With r2SCAN, we obtain for an In atom (neighbours O at 2.02, 2.06, 2.07 and 2.08 Å; nearest metal In at 3.14 Å; 3.05 Å from the defect) at an O vacancy holding one H (charge 0; as H on metal; the missing O was bonded to 3 In; nearest metals In at 2.1 Å, In at 2.1 Å, In at 3.1 Å, In at 3.7 Å and Ga at 3.7 Å) in amorphous In-Ga-Zn-O (In:Ga:Zn = 10:1:1) (remark: not checked against measurements; a learned potential made the glass; it may ionize in a larger cell; this method's Ga and In couplings were 30 to 70% too small in two measured radicals; the isotropic part lacks core polarization; this form is never the stable one in HSE06) an A_iso(¹¹⁵In) of 382 MHz, a principal hyperfine parameter Aii of ¹¹⁵In (smallest in magnitude) of 375 MHz, a ¹¹⁵In hyperfine coupling tensor principal component (intermediate in magnitude) of 376 MHz and a ¹¹⁵In hyperfine coupling tensor principal component (largest in magnitude) of 396 MHz. With RPBE ΔSCF on r2SCAN+rVV10 geometries, we obtain for a Br atom (bonded to Si of the surface) of adsorbed atomic Br on clean NiSi(010) (Pnma setting, b the shortest axis) (coverage 0.89 per nm²) (remark: its lab check passed, but had no case like this; the thin slab distorts; the surface is metastable, as it has a lower form) an EB(Br 3d5/2) (EF = 0, calibrated to one experimental line) of 68.89 eV. With r2SCAN, we obtain for an O atom (bonded to 2 In, 1 Ga and 1 Zn; 2.87 Å from the defect) at interstitial H (charge -1; as a hydroxyl; nearest metals Ga at 2.3 Å, Zn at 2.4 Å, Zn at 2.5 Å, Zn at 2.5 Å and In at 3.1 Å) in amorphous In-Ga-Zn oxide (In:Ga:Zn = 1:1:2) (remark: not checked against measurements; a learned potential made the glass; it may ionize in a larger cell; metals trap two of the electrons, and in HSE06 such forms are almost never as stable as charge +1; without the cell's charged background, about 0.2 eV higher per unit of positive charge; with the core hole its sign may differ) a ΔEB(O 1s, initial state) with respect to the pristine-film O average of 0.02 eV and a ΔEB(O 1s, initial state) with respect to the same site in the defect-free cell of -0.06 eV. Calculations on Ga_Al at the ISF on the (111) plane in aluminum arsenide (space group F4̄3m, no. 216) (charge 0) with PBEsol on r2SCAN geometries (remark: not checked against measurements) yield an E_seg at the site nearest the fault plane, negative for binding of 0.010 eV and a segregation energy at the lowest-energy site near the fault (negative = bound) of 0.002 eV. Calculations on a single interstitial Sr atom in a-InGaZnO₄ (charge +2, mean over cells) with PBEsol on r2SCAN geometries (remark: not checked against measurements; a learned potential made the glass) yield an overall barrier to travel 10 Å from the most stable position of 3.04 eV. Calculations on cadmium incorporated on the gallium sublattice (Cd_Ga) in wurtzite gallium nitride (charge -1, no free-carrier scattering, averaged over directions) with HSE06 (partly with r2SCAN force constants) + T-matrix and Boltzmann transport (remark: the same calculation in r2SCAN missed its lab check on dopants that give free carriers; the defect's scattering is probably a little low) yield a κph (T = 300 K, n_def = 1 × 10¹⁷ cm⁻³) of 238 W/m·K, a lattice thermal conductivity κL (300 K, 1e18 defects/cm³) of 234 W/m·K, a lattice thermal conductivity κl (300 K, 1e19 defects/cm³) of 206 W/m·K, a lattice thermal conductivity at room temperature for a defect concentration of 1 × 10²⁰ cm⁻³ of 125 W/m·K and a κL at room temperature with 1 × 10²¹ defects/cm³ of 50.9 W/m·K. Calculations on Ta₅Sb₄ (space group I4/m, no. 87) (r2SCAN structure) with LAK yield a mean Fermi velocity vF of 4.40 ×10⁵ m/s. With rev-vdW-DF2//r2SCAN+rVV10, we obtain for the reaction Ru(tmm)(CO)3 → Ru(tmm)(CO)2* + CO (Ru(tmm)(CO)3 = tricarbonyl(trimethylenemethane)ruthenium) on model native oxide of Cu: Cu₂O(100), bridging OH coverage 5.6 per nm² (1.43 nm² cell) (remark: not checked against measurements) an energy of the adsorbed products relative to the separated reactants of 0.41 eV, an E(separated products) − E(separated reactants) of 0.74 eV and an energy cost of desorbing the volatile by-product of 0.33 eV.